{"formula": "dehydrated amorphous SiO2 with strained, exposed Si sites and 1.4 free OH/nm²", "case": "C atom (bonded to 2 H, O and C; one of 4 alike) of intact adsorbed Si(OEt)4, 0.69 nm⁻² coverage", "xc": "HSE06 ΔSCF on r2SCAN+rVV10 geometries", "remark": "its lab check passed, but had no case like this; one small patch, and a learned potential made the glass; the surface is metastable, as it has a lower form; at best metastable, as a reacted form is lower", "EB(C 1s) (adsorbate-free surface E_vac = 0, calibrated to one experimental line) [eV]": 292.45}
{"formula": "amorphous HfO2 with 6.7 F per nm²", "case": "C atom (bonded to 3 H and Al, and to Hf of the surface) of intact adsorbed AlMe3, coverage 0.84 per nm²", "xc": "PBEsol ΔSCF on r2SCAN+rVV10 geometries", "remark": "its lab check passed, but had no case like this; one small patch, and a learned potential made the glass; the surface is metastable, as it has a lower form", "EB(C 1s) (adsorbate-free surface E_vac = 0, calibrated to one experimental line) [eV]": 289.20}